First-principles data

compound & symmetry & case & theory & remark & result \\
\hline
amorphous In$_2$O$_3$ & - & O atom (neighbours In at 2.15 Å (which has 5 O), In at 2.16 Å (6 O), In at 2.25 Å (4 O), In at 2.34 Å (5 O); 2.33 Å from the defect) at an O vacancy (charge 0; the missing O was bonded to 4 In; nearest metals In at 1.7 Å, In at 2.2 Å, In at 2.3 Å, In at 2.6 Å and In at 3.8 Å) & LAK ΔSCF on r2SCAN geometries & not checked against measurements; a learned potential made the glass; it may ionize in a larger cell; includes a lasting rearrangement of the glass & O 1s binding energy relative to the average for oxygen in the defect-free film 0.12 eV \\
Ge(100)-(2×1) slab fully I-capped at the dimers, one I per dimer atom & - & etch step (*Ge)2(*GeI)GeI + H(g) → Ge-H-Ge, with the radical bridging the two atoms whose bond has parted (H• breaking the Ge-Ge dimer bond), 1.28 nm² slab cell & r2SCAN+rVV10 & its electronic state is in doubt & zero-point vibrational energy correction to the reaction energy, separated reactants to product 0.16 eV \\
gaseous SnCl(OH)2 & - & name: chlorodihydroxotin & binary-encounter-Bethe (BEB) theory on G0W0 levels//ωB97X-D3(BJ) & not checked against measurements & total ionisation cross section σ$_{ion}$ for 10 eV electrons 0.0377 Å²; total ionisation cross section σ$_{ion}$ for 12 eV electrons 0.230 Å²; total ionisation cross section σ$_{ion}$ for 15 eV electrons 1.55 Å²; total ionisation cross section σ$_{ion}$ for 20 eV electrons 4.04 Å²; total ionisation cross section σ$_{ion}$ for 30 eV electrons 7.49 Å²; total ionisation cross section σ$_{ion}$ for 50 eV electrons 10.4 Å² \\
the aqueous cleavage of the Sn-O bond of Sn(CH3)2(OH)-OSn(OH)2CH3 (a cluster model of a tin-oxo resist) by HF2⁻ & - & 3 further explicit waters, etchant at 1 mol/L, a path on which the metal first binds the new group & PBE0-D3(BJ)/SMD//B3LYP-D4 & this method missed its lab check; includes the metal's uptake of water; the metal may hold too few waters; forms with a further bridge, which can be much lower, were left out & ΔG of the product complex vs. separated reactants (25 °C) -20.8 kJ mol⁻¹ \\
SiO$_2$(101) (α-cristobalite, 4.9 single silanols/nm²) & - & band of the O-H stretch of OH bonded to Si (one mode per cell) at the reacting site before the step Hf-O-H* + TiCl4 → Hf-O-TiCl3* + HCl (earlier: HfCl4 binds at O-H and loses Cl as HCl, then H2O replaces the grafted group's Cl with OH, releasing HCl (three times)), 1.6 nm² per periodic cell & PBEsol & - & average length of the bonds undergoing the stretching vibration 0.975 Å \\
amorphous In-Ga-Zn oxide (In:Ga:Zn = 1:2:1) & - & O atom (neighbours Ga at 1.75 Å (which has 3 O), Zn at 1.98 Å (4 O), In at 2.25 Å (6 O); 3.41 Å from the defect) at an O vacancy (charge +2; the missing O was bonded to 2 In and 1 Ga; nearest metals Ga at 2.4 Å, In at 2.4 Å, In at 2.4 Å, Zn at 3.0 Å and In at 3.6 Å) & r2SCAN ΔSCF & not checked against measurements; a learned potential made the glass; without the cell's charged background, about 0.2 eV higher per unit of positive charge & O 1s binding energy relative to the average for oxygen in the defect-free film 0.47 eV \\
W(110)/a-HfO$_2$/W(110) MIM structure with 6.2 added oxygen atoms per nm² & - & O atom (bonded to 4 Hf at 2.11 to 2.32 Å; 2.5 Å from the defect's centre; 3.5 Å into the amorphous HfO2 from the electrode's outer plane) at H on O's site (1.3 Å outside the electrode's outer plane) in a stack & r2SCAN ΔSCF & atoms' shifts narrowly missed their lab check; one small model of the interface; the stack has a lower, rebuilt form & XPS binding-energy shift of O 1s from the same atom's defect-free value 0.09 eV \\
initially bare GaAs(110), after adsorbing 0.7 O per nm² & - & 1.35 nm² cell & r2SCAN+rVV10 & a rebuilt layer, which a real surface needn't reach; this method missed its lab check on level shifts & valence band edge of the top half of the slab, referenced to the vacuum level -5.18 eV; LUMO level of the upper half of the slab relative to vacuum -4.31 eV \\
wurtzite CdS & P63mc & Ir on Cd's site & DD-RSH-CAM & - & lowest charge state that is stable 0.00 e \\
amorphous In-Zn oxide (In:Zn = 1:5) & - & Zn atom (bonded to 4 O at 1.96 to 2.06 Å) (the lower in coupling of 2 such), defect-free, quenched sample 4 & LAK on r2SCAN geometries & such values missed their lab check; a learned potential made the glass & ⁶⁷Zn C_Q 35.0 MHz \\
O vacancy with 2 neighboring O replaced by 2 N, near the a-Al$_2$O$_3$/a-InGa$_3$Zn$_2$O$_8$ interface & - & 0.3 Å into the a-InGa$_3$Zn$_2$O$_8$ from interface 1 & HISS & one site in one model; includes a wider rearrangement of the stack; a lower structure may be missing; involves a charge at which two N have bonded as N2 or its anion; the defect moves or rebonds away from this site; an unsure charge correction; not checked against measurements & E$_{pass}$ (N$_2$ and O$_2$ molecular references, < 0 if exothermic) at E$_F$ = E$_{midgap}$ of amorphous InGa$_3$Zn$_2$O$_8$ 6.87 eV \\
the aqueous cleavage of the Si-N bond of Si(NH2)2(OH)-NH2 (a cluster model of silicon nitride) by F⁻ & - & 3 further explicit waters, etchant at 1 mol/L, associative path & ωB97M-V/SMD//B3LYP-D4 & this method missed its lab check & ΔG(INT3, adduct) vs. separated reactants at 25 °C 34.9 kJ mol⁻¹ \\
NH$_2$- and NH-bearing amorphous Si$_3$N$_4$ in reconstructed form, with HF added at 1.7 per nm² & - & recoil ejection of Si(NH2)2 from the surface, Si(NH$_2$)$_2$ recoiling as a unit along the outward normal, bound to the surface by 2 Si–N bonds, its Si initially 1.98 Å below the uppermost atom, 1.16 nm² supercell at 0 K & PBEsol on r2SCAN geometries & not checked against measurements; a learned potential made the glass & frozen-geometry removal energy E$_{rem}$ of neutral Si(NH$_2$)$_2$ 8.90 eV \\
fourth intermediate in the aqueous cleavage of the Si-O bond of SiF3-OSn(OH)3 (a cluster model of a silicate of Sn) by F⁻ & - & 3 further explicit waters, etchant at 1 mol/L, associative path; at this point: adduct & B3LYP-D4/C-PCM & - & r(Si–O_leaving) 1.873 Å \\
V_In near the Al$_2$O$_3$/In-terminated InP(001) interface & - & IF 1, upper cation-terminated (001) InP face against Al$_2$O$_3$, depth 1.2 Å in InP, NN: 2 O, 2 P & HSE06 & one site in one model; a metastable level; the defect moves or rebonds away from this site; includes a wider rearrangement of the stack; not converged with the cell's size; this method missed its lab check & defect transition level (+1/0) above E$_V$ of InP 1.25 eV; energy from the +1/0 defect transition level up to the InP CBM 0.08 eV; (+1/0) charge transition level above the a-Al$_2$O$_3$ VBM 2.97 eV; CTL (+1/0) depth below the a-Al$_2$O$_3$ CBM 2.47 eV \\
hexagonal GaN & - & Al–Be complex (Al$_\text{Ga}$–Be$_\text{Ga}$), charge 0, spin 1/2, about Cs symmetry, nucleus: Ga with 4 N at 1.93 to 1.95 Å, 1.94 Å from the atom with the most spin, mean of 2 alike & PBEsol on HSE06 geometries & the isotropic part lacks core polarization & Fermi contact term for ⁶⁹Ga -72.1 MHz; axial hyperfine coupling constant b of ⁶⁹Ga (with A∥ = a + 2b) -1.31 MHz \\